Simulation summary

formula  case  theory  remark  position of the band's lowest-lying mode in the harmonic approximation [cm⁻¹]  highest harmonic normal-mode frequency within the band [cm⁻¹]  harmonic IR band position for out-of-plane polarization [cm⁻¹]  ν̃_harm for in-plane polarised light [cm⁻¹]
α-cristobalite SiO2(101) with 4.9 single silanols per nm²  band of the bend of OH bonded to Si (mixed with the Si-O stretch of OH bonded to Si; motion of the slab's own bonds; the lower in wavenumber of 2 such; 2 modes per cell) at the reacting site before the step O-HfCl3* + Me2NNH2 → O-HfCl2(NHNMe2)* + HCl (earlier: HfCl4 binds at O-H and loses Cl as HCl), 1.6 nm² cell  r2SCAN+rVV10  such values missed their lab check in r2SCAN+rVV10; less sure, as it couples to atoms that were held  858  869  868  860